Computed values

With hybrid DFT (HSE06), we obtain for LuTiO3 (Pnma, no. 62) a theoretical minimum vertical gap between the valence and conduction bands of 2.35 eV. Calculations on SrHI (P4/nmm) with GW (G₀W₀@r2SCAN) yield a theoretical minimum vertical gap between the valence and conduction bands of 5.41 eV, a Z(VBM) of 0.80, a quasi-particle pole strength at the conduction band bottom of 0.83, a theoretical band gap with SOC of 5.09 eV and a theoretical direct gap Eg,dir with spin-orbit coupling included of 5.27 eV.